Calculated properties

hybrid DFT (HSE06) predicts that the (100) face of Pd4Au3Sn (space group I4/mmm) (6.3 Å film) has a density of electronic states g(E) within roughly 0.2 eV on either side of the Fermi level of 0.251 states/eV per atom.
hybrid DFT (HSE06) gives the (101) surface of Zr5AlPb2 (space group I4/mcm) (9.9 Å film) a density of electronic states g(E) within roughly 0.2 eV on either side of the Fermi level of 0.743 states/eV per atom.
SG4 predicts that L12 Pt3In (space group Pm-3m) has a density of electronic states g(E) within roughly 0.2 eV on either side of the Fermi level of 0.772 states/eV per atom and an average v_F of 3.853 10⁵ m/s.
DFT (r2SCAN) gives the (110) face of ScPt2In (space group P4/mmm) (7.3 Å film) a density of electronic states g(E) within roughly 0.2 eV on either side of the Fermi level of 0.344 states/eV per atom.